Simulation summary

With HSE, we obtain for a nanosheet of CoSe (2L, θ = 180°, Se atop Co) a calculated E_gap of 0.00 eV.
With r²SCAN, we obtain for PtGe₂ in Pnnm a density of states N(E) averaged over approximately E_F ± 0.4 eV of 0.361 states/eV per atom.
Calculations on Sc4ZrTiO2 in P-3m1 (2 + 2 superlattice) with HSE yield a density of states N(E) averaged over approximately E_F ± 0.4 eV of 0.614 states/eV per atom.
Calculations on AgAuCu4 in Amm2 (1 + 1 superlattice) with BEEF-vdW (remark: doubtful: it includes the strain energy of another functional's geometry) yield a heat of formation of 0.05 eV per atom.